Relaxed structures from a DFT study of Si on P's site at the P core of the Lomer edge dislocation in InP (F-43m)

They can include metastable forms and reference structures, such as a clean host or a free molecule. Learned potentials proposed many of the starting structures, and made any amorphous part.

The defect in the dipole's cell (In280P279Si, charge -1), relaxed in r2SCAN:
560
Lattice="20.6708 -20.9767 -2.0937 20.6722 20.9767 2.0832 0 0 16.707" pbc="T T T"
In 20.697 -18.76 -0.007
P 22.86 -17.258 -0.006
P 18.726 -17.207 -0.006
In 21.262 -12.773 -0.005
In 25.396 -12.803 -0.006
In 17.207 -12.648 -0.006
In 13.132 -12.455 -0.008
P 23.348 -11.261 -0.006
P 27.554 -11.348 -0.007
P 19.283 -11.2 -0.005
P 11.023 -11.096 -0.003
P 15.231 -11.098 -0.005
In 8.951 -6.917 -0.003
In 13.093 -6.917 -0.004
In 17.189 -6.832 -0.005
In 21.203 -6.74 -0.006
In 25.362 -6.733 -0.007
In 33.806 -6.651 -0.008
In 29.587 -6.649 -0.008
P 11.022 -5.534 -0.003
P 6.932 -5.433 -0.003
P 15.112 -5.433 -0.004
P 19.127 -5.227 -0.005
P 23.239 -5.225 -0.006
P 27.418 -5.174 -0.007
P 35.977 -5.186 -0.009
P 31.695 -5.064 -0.008
In 9.652 -1.225 -0.003
In 12.39 -1.226 -0.003
In 1.568 -0.765 -0.001
In 5.724 -0.846 -0.001
In 16.314 -0.847 -0.004
In 20.465 -0.766 -0.005
In 24.661 -0.734 -0.006
In 34.341 -0.672 -0.008
In 38.693 -0.723 -0.01
In 28.936 -0.625 -0.007
In 33.488 2.723 2.025
P 20.225 -20.209 2.081
In 23.121 -15.784 2.082
In 18.998 -15.742 2.08
P 25.28 -14.312 2.082
P 21.11 -14.248 2.083
P 17.123 -14.069 2.09
In 19.297 -9.753 2.083
In 23.365 -9.758 2.082
In 27.55 -9.797 2.081
In 11.023 -9.692 2.083
In 15.218 -9.694 2.082
P 8.922 -8.322 2.085
P 13.122 -8.321 2.084
P 17.273 -8.252 2.084
P 25.453 -8.255 2.082
P 21.316 -8.217 2.083
P 29.622 -8.207 2.081
In 11.022 -4.126 2.085
In 7.063 -4.016 2.086
In 14.98 -4.016 2.085
In 18.898 -3.764 2.083
In 23.019 -3.739 2.083
In 27.273 -3.656 2.082
In 36.131 -3.682 2.09
In 31.709 -3.512 2.085
P 9.071 -2.576 2.085
P 12.972 -2.576 2.086
P 5.254 -2.28 2.087
P 16.789 -2.279 2.083
P 20.881 -2.221 2.082
P 25.046 -2.208 2.08
P 34.039 -2.162 2.096
P 38.339 -2.212 2.076
P 29.368 -2.113 2.075
In 8.503 2.008 2.087
In 13.538 2.008 2.085
In 4.209 2.182 2.088
In 17.831 2.182 2.084
In 22.012 2.216 2.084
In 26.108 2.258 2.08
In 37.266 2.258 2.058
In 29.928 2.769 2.066
P 11.021 3.208 2.086
P 6.459 3.611 2.087
P 15.583 3.611 2.085
P 19.852 3.718 2.084
P 23.984 3.77 2.084
P 27.812 4.079 2.086
P 35.573 4.088 2.098
P 31.717 4.471 2.095
In 8.944 8.01 2.086
In 13.1 8.009 2.085
In 17.32 8.172 2.084
In 21.456 8.201 2.083
In 25.511 8.33 2.081
In 29.588 8.524 2.077
P 11.022 9.605 2.086
P 15.162 9.626 2.085
P 19.37 9.711 2.084
P 23.434 9.775 2.082
P 27.487 9.879 2.08
In 25.527 14.145 2.081
In 17.36 14.234 2.084
In 21.514 14.235 2.083
P 19.478 15.748 2.084
P 23.589 15.748 2.082
In 20.693 -18.763 4.169
P 22.855 -17.26 4.17
P 18.722 -17.208 4.17
In 21.262 -12.773 4.171
In 25.395 -12.804 4.17
In 17.211 -12.639 4.175
In 13.132 -12.441 4.174
P 23.348 -11.261 4.171
P 27.554 -11.349 4.17
P 19.288 -11.195 4.174
P 11.022 -11.088 4.175
P 15.234 -11.091 4.174
In 8.95 -6.915 4.173
In 13.093 -6.915 4.172
In 17.19 -6.831 4.172
In 21.203 -6.739 4.171
In 25.361 -6.734 4.17
In 29.585 -6.652 4.171
In 33.805 -6.655 4.171
P 11.022 -5.534 4.173
P 6.932 -5.433 4.174
P 15.112 -5.433 4.173
P 19.127 -5.227 4.172
P 23.239 -5.225 4.172
P 27.418 -5.175 4.17
P 35.979 -5.194 4.178
P 31.692 -5.068 4.172
In 9.651 -1.225 4.174
In 12.39 -1.225 4.174
In 1.56 -0.766 4.175
In 5.72 -0.847 4.175
In 16.32 -0.847 4.172
In 20.48 -0.766 4.171
In 24.695 -0.733 4.167
In 38.686 -0.732 4.162
In 28.988 -0.64 4.165
In 34.396 -0.642 4.155
P 7.934 0.616 4.175
P 14.108 0.617 4.173
P 3.75 0.736 4.176
P 18.291 0.736 4.171
P 22.487 0.768 4.17
P 26.706 0.83 4.168
P 36.679 0.831 4.158
P 30.588 1.386 4.165
P 32.821 1.399 4.182
In 11.021 4.803 4.175
In 6.652 5.104 4.175
In 15.39 5.103 4.173
In 19.593 5.192 4.172
In 23.716 5.234 4.171
In 27.698 5.512 4.169
In 35.695 5.516 4.171
In 31.693 5.832 4.163
P 8.92 6.442 4.175
P 13.123 6.442 4.174
P 17.435 6.663 4.173
P 21.605 6.726 4.172
P 25.597 6.9 4.172
P 29.587 7.145 4.174
P 33.799 7.145 4.173
In 11.023 11.17 4.175
In 15.168 11.178 4.174
In 19.355 11.213 4.173
In 23.421 11.222 4.17
In 27.499 11.283 4.168
P 17.267 12.714 4.174
P 25.444 12.723 4.169
P 13.095 12.767 4.174
P 21.402 12.756 4.172
In 19.696 17.238 4.172
In 23.816 17.212 4.171
P 21.834 18.755 4.17
In 37.272 2.25 6.247
In 29.925 2.763 6.249
P 20.224 -20.208 6.26
In 23.119 -15.785 6.259
In 18.996 -15.745 6.26
P 25.278 -14.313 6.258
P 21.108 -14.25 6.259
P 17.119 -14.074 6.261
In 23.365 -9.759 6.259
In 27.549 -9.799 6.259
In 11.022 -9.685 6.262
In 15.22 -9.688 6.261
In 19.3 -9.749 6.261
P 8.921 -8.318 6.263
P 13.123 -8.318 6.262
P 25.454 -8.256 6.259
P 17.275 -8.249 6.261
P 21.318 -8.215 6.26
P 29.622 -8.21 6.259
In 11.021 -4.127 6.262
In 7.062 -4.016 6.263
In 14.981 -4.016 6.262
In 18.9 -3.763 6.26
In 23.022 -3.736 6.259
In 27.272 -3.659 6.257
In 36.119 -3.664 6.256
In 31.702 -3.511 6.258
P 9.071 -2.576 6.262
P 12.972 -2.577 6.263
P 5.252 -2.28 6.264
P 16.79 -2.279 6.261
P 20.884 -2.22 6.26
P 25.052 -2.205 6.258
P 38.335 -2.207 6.254
P 29.372 -2.114 6.257
P 34.022 -2.115 6.255
In 8.501 2.007 6.263
In 13.54 2.007 6.261
In 4.206 2.181 6.264
In 17.835 2.181 6.26
In 22.018 2.214 6.259
In 26.114 2.251 6.256
In 33.47 2.763 6.26
P 11.021 3.207 6.262
P 6.456 3.61 6.263
P 15.586 3.609 6.261
P 19.858 3.716 6.26
P 23.992 3.766 6.259
P 27.815 4.076 6.257
P 35.577 4.08 6.259
P 31.696 4.483 6.257
In 8.944 8.009 6.263
In 13.1 8.008 6.262
In 17.32 8.171 6.261
In 21.456 8.201 6.26
In 25.509 8.333 6.26
In 29.584 8.536 6.259
P 11.022 9.604 6.262
P 15.162 9.625 6.262
P 19.37 9.71 6.262
P 23.433 9.776 6.26
P 27.482 9.885 6.26
In 25.526 14.146 6.257
In 17.363 14.23 6.267
In 21.514 14.235 6.26
P 19.478 15.748 6.261
P 23.589 15.749 6.259
P 22.855 -17.26 8.348
P 18.722 -17.208 8.35
In 21.261 -12.774 8.348
In 25.395 -12.805 8.347
In 17.211 -12.639 8.347
In 13.132 -12.442 8.349
P 27.554 -11.351 8.346
P 23.347 -11.262 8.347
P 19.287 -11.196 8.347
P 11.022 -11.088 8.349
P 15.234 -11.091 8.348
In 21.205 -6.738 8.349
In 25.362 -6.733 8.347
In 29.586 -6.652 8.346
In 33.805 -6.654 8.345
P 19.128 -5.226 8.349
P 23.241 -5.223 8.348
P 27.419 -5.174 8.346
P 35.971 -5.179 8.345
P 31.695 -5.065 8.346
In 16.321 -0.846 8.349
In 20.481 -0.766 8.348
In 24.695 -0.733 8.347
In 38.689 -0.734 8.344
In 28.981 -0.643 8.346
In 34.41 -0.646 8.345
P 14.108 0.617 8.35
P 18.292 0.736 8.348
P 22.489 0.768 8.348
P 26.707 0.83 8.347
P 36.68 0.832 8.344
P 30.579 1.385 8.345
P 32.812 1.384 8.345
In 15.392 5.102 8.35
In 19.595 5.19 8.348
In 23.72 5.231 8.348
In 27.703 5.509 8.346
In 35.691 5.512 8.345
In 31.695 5.832 8.345
P 17.437 6.661 8.349
P 21.609 6.723 8.348
P 25.601 6.897 8.347
P 29.589 7.144 8.346
P 33.8 7.144 8.345
In 23.419 11.223 8.348
In 27.496 11.289 8.347
P 25.441 12.727 8.347
P 21.4 12.756 8.349
In 19.693 17.239 8.348
In 23.814 17.213 8.348
P 21.83 18.755 8.348
In 20.693 -18.763 8.35
In 8.95 -6.915 8.353
In 13.093 -6.915 8.351
In 17.19 -6.83 8.351
P 11.022 -5.534 8.351
P 6.931 -5.432 8.352
P 15.112 -5.432 8.351
In 9.651 -1.225 8.351
In 12.391 -1.225 8.351
In 1.56 -0.766 8.353
In 5.72 -0.847 8.352
P 7.933 0.616 8.352
P 3.749 0.736 8.353
In 11.021 4.802 8.351
In 6.651 5.103 8.352
P 8.919 6.441 8.351
P 13.124 6.44 8.35
In 11.023 11.167 8.352
In 15.167 11.175 8.351
In 19.355 11.211 8.351
P 17.267 12.711 8.354
P 13.094 12.764 8.352
P 20.224 -20.209 10.439
In 23.121 -15.784 10.436
In 18.998 -15.742 10.44
P 25.279 -14.312 10.435
P 21.11 -14.248 10.436
P 17.123 -14.069 10.432
In 19.297 -9.754 10.438
In 23.365 -9.759 10.435
In 27.549 -9.799 10.434
In 11.023 -9.692 10.441
In 15.218 -9.694 10.44
P 8.922 -8.322 10.44
P 13.122 -8.322 10.439
P 17.273 -8.252 10.438
P 25.453 -8.256 10.435
P 21.316 -8.218 10.436
P 29.621 -8.21 10.433
In 11.021 -4.126 10.44
In 7.062 -4.015 10.44
In 14.981 -4.015 10.439
In 18.9 -3.763 10.438
In 23.022 -3.736 10.437
In 27.272 -3.659 10.436
In 36.119 -3.664 10.434
In 31.702 -3.511 10.434
P 9.071 -2.576 10.439
P 12.972 -2.576 10.44
P 5.252 -2.279 10.441
P 16.79 -2.279 10.438
P 20.884 -2.22 10.437
P 25.052 -2.205 10.437
P 38.335 -2.207 10.434
P 29.372 -2.114 10.436
P 34.022 -2.115 10.435
In 8.501 2.007 10.44
In 13.54 2.007 10.438
In 4.206 2.181 10.442
In 17.835 2.181 10.437
In 22.018 2.214 10.437
In 37.272 2.25 10.44
In 26.114 2.251 10.438
In 29.925 2.763 10.441
In 33.47 2.764 10.43
P 11.021 3.207 10.439
P 6.456 3.611 10.44
P 15.586 3.609 10.438
P 19.858 3.716 10.437
P 23.992 3.766 10.437
P 27.815 4.076 10.434
P 35.577 4.081 10.431
P 31.696 4.483 10.433
In 8.943 8.008 10.439
In 13.1 8.007 10.438
In 17.321 8.17 10.437
In 21.458 8.199 10.436
In 25.51 8.332 10.434
In 29.584 8.536 10.433
P 11.022 9.602 10.439
P 15.162 9.623 10.438
P 19.372 9.707 10.437
P 23.433 9.775 10.435
P 27.482 9.885 10.434
In 25.525 14.146 10.437
In 17.357 14.238 10.438
In 21.512 14.236 10.437
P 23.587 15.749 10.437
P 19.475 15.751 10.437
In 20.696 -18.76 12.527
P 22.859 -17.258 12.524
P 18.726 -17.207 12.526
In 21.262 -12.773 12.525
In 25.395 -12.803 12.524
In 17.207 -12.647 12.528
In 13.132 -12.455 12.531
P 23.348 -11.261 12.524
P 27.554 -11.349 12.523
P 19.283 -11.2 12.526
P 11.024 -11.096 12.528
P 15.231 -11.098 12.527
In 8.951 -6.917 12.529
In 13.093 -6.917 12.527
In 17.189 -6.832 12.527
In 21.203 -6.74 12.524
In 25.361 -6.734 12.523
In 29.585 -6.653 12.521
In 33.805 -6.655 12.52
P 11.022 -5.534 12.528
P 6.932 -5.433 12.528
P 15.112 -5.433 12.527
P 19.127 -5.227 12.525
P 23.239 -5.226 12.523
P 27.417 -5.176 12.523
P 35.979 -5.194 12.511
P 31.692 -5.068 12.519
In 9.652 -1.224 12.528
In 12.391 -1.225 12.528
In 1.56 -0.765 12.531
In 5.72 -0.846 12.529
In 16.32 -0.846 12.526
In 20.48 -0.766 12.526
In 24.695 -0.732 12.527
In 38.686 -0.732 12.526
In 28.988 -0.64 12.528
In 34.396 -0.643 12.534
P 7.933 0.617 12.529
P 14.108 0.617 12.527
P 3.75 0.736 12.53
P 18.291 0.736 12.526
P 22.487 0.768 12.525
P 26.706 0.83 12.527
P 36.678 0.832 12.529
P 30.588 1.385 12.525
P 32.821 1.398 12.507
In 11.021 4.803 12.527
In 6.652 5.103 12.529
In 15.39 5.102 12.526
In 19.593 5.192 12.525
In 23.717 5.234 12.525
In 27.699 5.512 12.523
In 35.695 5.517 12.519
In 31.693 5.832 12.528
P 8.919 6.442 12.528
P 13.123 6.441 12.527
P 17.435 6.662 12.526
P 21.606 6.725 12.525
P 25.597 6.9 12.521
P 29.587 7.145 12.518
P 33.799 7.145 12.517
In 11.022 11.167 12.527
In 15.168 11.175 12.526
In 19.356 11.211 12.524
In 23.421 11.221 12.524
In 27.499 11.283 12.525
P 17.268 12.71 12.522
P 25.444 12.723 12.524
P 13.094 12.764 12.526
P 21.402 12.755 12.524
In 19.693 17.239 12.527
In 23.814 17.213 12.525
P 21.83 18.756 12.525
P 20.237 -20.209 14.614
In 23.121 -15.784 14.613
In 18.999 -15.741 14.614
P 25.28 -14.311 14.612
P 21.111 -14.247 14.613
P 17.114 -14.08 14.614
In 19.297 -9.754 14.614
In 23.365 -9.759 14.612
In 27.55 -9.797 14.612
In 11.023 -9.694 14.616
In 15.218 -9.695 14.615
P 8.923 -8.323 14.616
P 13.122 -8.323 14.615
P 17.272 -8.253 14.614
P 25.453 -8.255 14.612
P 21.315 -8.218 14.613
P 29.622 -8.208 14.611
In 11.022 -4.127 14.616
In 7.063 -4.016 14.616
In 14.98 -4.016 14.615
In 18.898 -3.764 14.613
In 23.019 -3.739 14.611
In 27.272 -3.656 14.611
In 36.131 -3.682 14.599
In 31.709 -3.511 14.606
P 9.071 -2.576 14.615
P 12.972 -2.576 14.616
P 5.254 -2.28 14.618
P 16.789 -2.279 14.615
P 20.881 -2.221 14.614
P 25.046 -2.208 14.614
P 34.039 -2.161 14.594
P 38.339 -2.212 14.611
P 29.367 -2.113 14.617
In 8.502 2.008 14.617
In 13.538 2.008 14.615
In 4.209 2.182 14.618
In 17.831 2.182 14.613
In 22.012 2.216 14.612
In 26.108 2.258 14.614
In 37.266 2.257 14.63
In 29.928 2.768 14.624
P 11.021 3.208 14.616
P 6.458 3.611 14.617
P 15.583 3.611 14.615
P 19.852 3.718 14.614
P 23.985 3.769 14.612
P 27.813 4.079 14.606
P 35.573 4.089 14.591
P 31.717 4.471 14.596
In 8.944 8.009 14.616
In 13.1 8.009 14.615
In 17.32 8.171 14.614
In 21.456 8.201 14.613
In 25.511 8.33 14.612
In 29.588 8.524 14.615
P 11.022 9.604 14.616
P 15.162 9.625 14.615
P 19.37 9.71 14.614
P 23.434 9.774 14.612
P 27.487 9.878 14.613
In 25.527 14.145 14.612
In 17.363 14.23 14.609
In 21.514 14.235 14.613
P 19.478 15.748 14.613
P 23.589 15.748 14.613
In 33.488 2.723 14.663
P 7.936 0.617 16.705
P 14.105 0.618 16.703
P 3.756 0.737 16.707
P 18.282 0.737 16.702
P 22.466 0.77 16.701
P 26.657 0.826 16.701
P 36.683 0.815 16.697
Si 32.795 1.337 16.697
P 30.508 1.373 16.699
In 11.021 4.804 16.704
In 6.652 5.104 16.706
In 15.39 5.103 16.703
In 19.592 5.192 16.702
In 23.716 5.234 16.701
In 27.701 5.506 16.699
In 35.689 5.492 16.698
In 31.697 5.799 16.699
P 8.92 6.443 16.705
P 13.123 6.442 16.704
P 17.434 6.663 16.703
P 21.605 6.726 16.702
P 25.6 6.897 16.7
P 29.597 7.13 16.699
P 33.797 7.129 16.698
In 11.023 11.169 16.704
In 15.168 11.178 16.703
In 19.355 11.213 16.702
In 23.421 11.221 16.701
In 27.499 11.283 16.7
P 17.267 12.714 16.702
P 25.444 12.723 16.7
P 13.095 12.767 16.704
P 21.402 12.755 16.701
In 19.696 17.238 16.702
In 23.816 17.212 16.701
P 21.834 18.755 16.702
